Computed values

DFT-r2SCAN predicts that tetragonal yttrium niobate has a ΔHf of -3.52 eV/atom.
DFT-r2SCAN predicts that LiCuGeSe3 (space group P1, no. 1) (1:1 superlattice) has a harmonic average of the effective mass of holes over crystal directions of 0.260 mₑ.
DFT-r2SCAN predicts that Pd4Ag2AlGa (space group Pmmm, no. 47) (2:2 superlattice) has a crystallographic density Dx of 10.13 g/cc, a mean NN distance of 2.648 Å, an a-axis lattice constant of 2.938 Å, a length of lattice vector b of 7.050 Å, a c-axis length of 11.68 Å and an average distance between Ga and its 12 nearest neighbours of 2.700 Å.
SG4 predicts that Ca2LaScCu2Se6 (space group Pm) (1 + 1 superlattice) (remark: doubtful) has a harmonic average of the effective mass of holes over crystal directions of 0.804 mₑ.
r²SCAN-L predicts that ordered Mo0.5W0.5O3 (space group P3, no. 143) (1:1 superlattice) has a harmonic average of the effective mass of holes over crystal directions of 5.533 mₑ.
MS2 gives IrCoSi (space group P4/nmm, no. 129) (remark: doubtful: a missing or small moment may come from starting with too little spin, or none) a density of states within about 0.4 eV of the Fermi energy of 0.936 states/eV per atom.
DFT-r2SCAN predicts that PtCu3 (space group I4/mmm, no. 139) has an a-axis lattice constant of 3.721 Å, a c-axis length of 14.49 Å, a crystallographic density Dx of 12.77 g/cc, a mean NN distance of 2.592 Å and an average distance between Pt and its 12 nearest neighbours of 2.608 Å.
DFT-PBEsol gives SnGeO4 (space group P-421m) (2 + 2 superlattice) a polycrystalline shear modulus in the Voigt-Reuss-Hill approximation of 105.1 GPa, an E_Hill of 269.2 GPa, a Poisson's ratio (Hill) of 0.281, a polycrystalline longitudinal elastic wave velocity vl of 7.258 km/s, a transverse acoustic velocity vT in polycrystalline form of 4.004 km/s and a Debye temperature (elastic) of 601.3 K.
PBEsol+DMFT predicts that FeCoZnSi (space group Pmma, no. 51) (2:2 superlattice) has a long-time d-shell moment in the paramagnet (maximum over sites) of 0.413 Bohr magnetons, a largest instantaneous d-shell magnetic moment of 1.660 Bohr magnetons and a mass enhancement m*/m of 1.511.
RS-DDH predicts that Cd2SiGeN4 (space group I-4) (3 + 3 superlattice) has a calculated VBM–CBM gap of 2.65 eV.
DFT-PBEsol gives Cs2MnCdBr6 (space group P-6m2, no. 187) (2:2 superlattice) (remark: not the ground state) a largest local magnetic moment (spin contribution) of 4.373 Bohr magnetons, a polycrystalline shear modulus in the Voigt-Reuss-Hill approximation of 4.12 GPa, an E_Hill of 11.28 GPa and a Poisson's ratio (Hill) of 0.368.
r²SCAN+D4 gives a sheet of GaSe (two layers, parallel, Se over Se) a calculated Eg^dir of 2.116 eV.
HSE06+D3 gives CuC2N3 (copper(I) dicyanamide) (space group Cmcm, no. 63) a calculated VBM–CBM gap of 3.92 eV.
DFT-PBEsol predicts that PdAu (space group Fd-3m, no. 227) (2:2 superlattice) has a density of states within about 0.4 eV of the Fermi energy of 0.729 states/eV per atom.
DFT-HSE06 predicts that Ti2ZnCdMg4 (space group P4/mmm, no. 123) (2:2 superlattice) has a calculated VBM–CBM gap of 0.00 eV.
WC predicts that ScSb (scandium antimonide) (space group P63/mmc, no. 194) has a calculated VBM–CBM gap of 0.00 eV.
DFT-r2SCAN gives TiNbC (space group P-3m1, no. 164) (2:2 superlattice) a ΔHf of -0.68 eV/atom.
DFT-r2SCAN predicts that Nb2Ir3Ru3 (space group P-3m1, no. 164) (2:2 superlattice) has a calculated VBM–CBM gap of 0.00 eV.
PET-OMat-S (machine-learned potential) predicts that YZrCoNiAl (space group Pmm2, no. 25) (2:2 superlattice) has a volume of 17.3 A^3/atom.
r²SCAN+D3(BJ) predicts that WMoAs2Br2 (space group P3m1, no. 156) has a ΔHf of -0.21 eV/atom.
optB88-vdW predicts that SrCo2Ga (space group Pmmn, no. 59) has a magnetic moment per atom of 0.57 μB/atom.
Experiment gives V3Ga (Pm-3n) a density of 6.64 g/cm³ (x-ray lattice parameters) and a = 4.817 Å (A15). DFT-PBEsol predicts that A15 vanadium-gallium (space group Pm-3n, no. 223) has a crystallographic density Dx of 7.023 g/cc, a mean NN distance of 2.430 Å, an a-axis lattice constant of 4.721 Å and an average distance between Ga and its 12 nearest neighbours of 2.639 Å.
DFT-PBEsol predicts that ordered Mo1.5W1.5Si (space group R32, no. 155) (1:1 superlattice) has a transverse acoustic velocity vT in polycrystalline form of 3.357 km/s and a Debye temperature (elastic) of 456.4 K.
DFT-HSE06 gives MgAt2 (space group I-42d, no. 122) a volume of 48.2 A^3/atom.
vdW-DF2 gives Cs2PtH2 (space group I4/mmm, no. 139) a volume of 28.7 A^3/atom.
DFT-HSE06 gives TiNbCo4 (space group F-43m, no. 216) (1:1 superlattice) (remark: doubtful) a calculated VBM–CBM gap of 0.00 eV.
DFT-PBEsol predicts that CuAgAl2O4 (space group R-3m, no. 166) (1:1 superlattice) has an elastic stiffness c44 of 28.60 GPa and a Poisson's ratio (Hill) of 0.318.
MACE-MPA-0 (machine-learned potential) gives AgCuAuI4 (space group I-4, no. 82) a polycrystalline shear modulus in the Voigt-Reuss-Hill approximation of 4.78 GPa, an E_Hill of 12.62 GPa, an elastic stiffness c11 of 15.96 GPa, an elastic stiffness c12 of 11.37 GPa, an elastic stiffness c13 of 9.13 GPa and an elastic stiffness c33 of 14.14 GPa.
PET-OMAD-S+D3(BJ) (machine-learned potential) predicts that ZrTiSe2H2Br2 (space group R3m, no. 160) (2:2 superlattice) has a ΔHf of -1.17 eV/atom.
EAM (force field) predicts that Pt4CoNi (space group P4/mmm) (1 + 1 superlattice) has a polycrystalline shear modulus in the Voigt-Reuss-Hill approximation of 68.33 GPa, an E_Hill of 187.5 GPa, a Poisson's ratio (Hill) of 0.372, a polycrystalline longitudinal elastic wave velocity vl of 4.270 km/s, a transverse acoustic velocity vT in polycrystalline form of 1.928 km/s and a Debye temperature (elastic) of 271.7 K.
DFT-PBEsol gives TaTiW2 (space group P4/mmm, no. 123) (1:1 superlattice) a ΔHf of -0.01 eV/atom.
PET-OMat-S (machine-learned potential) gives In4SbAs2P (space group Pm) (2 + 2 superlattice) a volume of 30.5 A^3/atom.